Crystal; Symmetry; Functional; Theoretical density [g cm⁻³]; Formation energy with respect to competing phases [meV per atom]; Cohesive energy (E_coh) [eV/atom]; N(EF) [per eV per atom]
Ta₄CN; C2/m, monoclinic; DFT (r2SCAN); 15.29; 47; 8.20; 0.38